Task: estimate the r²SCAN result for cleavage through a sheet of Ca on Cu sites in the (100) plane of Cu in Fm-3m, #225 (3.92 Ca atoms/nm² (1 per 4 primitive surface cells), charge-neutral supercell, cleaved between atomic layers 1.79 Å apart) (remark: this method missed its lab check).
Answer: E_seg per Ca atom (bulk → relaxed cleavage surface, negative values weaken cohesion) -2.68 eV and relative change in relaxed work of separation with respect to the pure crystal -48.4 %

Q: What does ωB97X-D3(BJ) give for the gas-phase oxidative addition Mo(EtCp)2 + CH4 → MoH(EtCp)2(CH3)?
A: The ΔrS(298 K, 1 bar) is -170.6 J/(mol K) and the zero-point energy correction to the reaction enthalpy is 10.0 kJ/mol.

Task: estimate the RPBE result for an ordered alloy with Pb on 1 of 16 Ru sites in Ru in P63/mmc (neutral Ru15Pb cell of symmetry P-6m2, in tension along [0001], other stresses relaxed).
Answer: Cauchy stress at 12.5% tensile strain 25.4 GPa, Cauchy stress at 15% tensile strain 25.2 GPa and Cauchy stress at 17.5% tensile strain 24.1 GPa

Task: estimate the r2SCAN ΔSCF on r2SCAN+rVV10 geometries result for a surface Hf atom (bonded to 6 O, and to F of the adsorbate; 1.1 Å below the adsorbate-free surface's top heavy atom; Hf-O 1.97 to 2.62 Å, Hf-adsorbate F 2.16 Å) beside reacted hexafluorobutadiene (split into C4F4 (on Hf and O) and 2 × F (on Hf)) on clean (001) face of HfO2 in the monoclinic phase (θ = 0.95 nm⁻²) (remark: its lab check passed, but had no case like this; the surface is metastable, as it has a lower form; its calibration, in a metal, may not carry over; other products may be lower; less sure for a transition metal in a compound).
Answer: EB(Hf 4f7/2) (adsorbate-free surface E_vac = 0, calibrated to one experimental line) 21.82 eV

Task: estimate the DD-PBE0 on HSE06 geometries result for the S_N–Li_Al center in AlN (aluminum nitride) (charge +1, spin 1, about Cs symmetry, nucleus: N with 4 Al at 1.88 to 1.90 Å, 2.91 Å from the atom with the most spin, mean of 2 alike).
Answer: a_iso(¹⁴N) 1.40 MHz, ¹⁴N dipolar HFCC A_dip (A∥ = A_iso + 2A_dip) 1.24 MHz, ¹⁴N nuclear quadrupole coupling constant 0.12 MHz and net spin within the atom's Voronoi cell 0.041 electrons

Task: estimate the RPBE+D4 result for H diffusion along the coincidence interface of Ir(111) with two sheets of graphene (commensurate 13:16 surface cells, θ = 13.9°, ε(graphene) = -0.5%, -0.5%) (remark: the same calculation in r2SCAN missed its lab check; an idealized interface).
Answer: diffusion barrier of interstitial H along [-101] 0.09 eV and diffusion barrier of interstitial H along [1-21] 0.09 eV

Q: What does TASK on r2SCAN geometries give for ZnO (space group P6_3mc) doped with 5.9×10²⁰ cm⁻³ of B replacing 1.39% of the Zn atoms (neutral dopants in a periodic supercell, undoped r2SCAN lattice parameters, without SOC) (remark: not checked against measurements)?
A: The band velocity renormalization v/v_undoped at the Fermi surface (corrected for Brillouin-zone folding) is 0.99, the spectral weight retained by the unfolded band at EF is 97 %, the proportion of the band's wavefunction weight on B sites at E = EF is 0.3 % and the replaced-atom character of the undoped band at the Fermi surface is 0.7 %.

Task: estimate the LC-ωPBE-D3(BJ)/SMD//B3LYP-D4 with no outer waters result for [Pb(C2H4NO2)(H2O)3]⁺(aq) + C2H4NO2⁻(aq) ⇌ [Pb(C2H4NO2)2](aq) + 3 H2O (ligand, in any protonation state: glycinate) (remark: the same calculation in ωB97M-V/SMD missed its lab check; the method's mean absolute error on like measurements is 10.4 log units).
Answer: log₁₀ K_bind (25 °C) 11.6

Task: estimate the r²SCAN result for the 14 O atoms (those within 4 Å of the defect) at an O vacancy (charge +2; the missing O was bonded to 3 Ga; nearest metals Ga at 2.4 Å, Ga at 2.8 Å, Ga at 2.9 Å, Ga at 3.2 Å and Ga at 3.3 Å) in amorphous 1:4:1 indium-gallium-zinc oxide (remark: not checked against measurements; a learned potential made the glass; includes a lasting rearrangement of the glass; without the cell's charged background, about 0.2 eV higher per unit of positive charge).
Answer: mean initial-state chemical shift in O 1s binding energy with respect to the same sites in the defect-free host 0.08 eV

Q: What does HSE06 give for N on O's site with added H near the interface of amorphous Al2O3 on β-Ga2O3(-201) (depth 5.9 Å in β-Ga2O3 (from interface 1)) (remark: one site in one model; its depth differs with its charge; not checked against measurements)?
A: The passivation reaction energy (negative if exothermic) exchanging atoms with H2 molecules (Fermi level at mid-gap of β-Ga2O3) is -1.57 eV.

Q: What does LAK on r2SCAN geometries give for a Ga atom (bonded to 4 O; 3.55 Å from the defect) at an O vacancy with one H 4.4 Å away (charge -1; as H on metal; the missing O was bonded to 3 In; the metals nearest to the vacant site are In at 1.5 Å, In at 2.2 Å, Ga at 2.5 Å, In at 2.7 Å and In at 3.5 Å) in amorphous 3:1:2 indium-gallium-zinc oxide (remark: such values missed their lab check; a learned potential made the glass; it may ionize in a larger cell; metals trap two of the electrons, and in HSE06 such forms are almost never as stable as charge +1; includes a lasting rearrangement of the glass)?
A: The ⁷¹Ga QCC (C_Q) is -10.8 MHz.

Q: What does r2SCAN+rVV10 give for (001)-oriented polar orthorhombic HfO2 (space group Pca2_1) between short-circuited (110)-oriented molybdenum electrodes (8 cation planes thick, bcc Mo strained to fit the film, abrupt single-domain model, polarization counted from cubic fluorite, with 1 O removed for each outermost cation at its top interface, polarized toward the top interface, planes counted from the interface that the polarization points away from) (remark: not checked against measurements)?
A: The PDOS of cation plane 1 at the Fermi level is 0.10 per eV per cation, the PDOS of cation plane 2 at the Fermi level is 0.0074 per eV per cation, the PDOS of cation plane 3 at the Fermi level is 0.00042 per eV per cation, the PDOS of cation plane 4 at the Fermi level is 5.7e-05 per eV per cation, the PDOS of cation plane 5 at the Fermi level is 0.00037 per eV per cation and the PDOS of cation plane 6 at the Fermi level is 0.0056 per eV per cation.